revPBE0 predicts that Ag2CdGeTe2S2 (C2) (remark: doubtful: it includes the strain energy of another functional's geometry) has an energy relative to the composition-weighted average of Ag2CdGeTe4 and Ag2CdGeS4 in their I-4 forms of 30.43 meV per atom.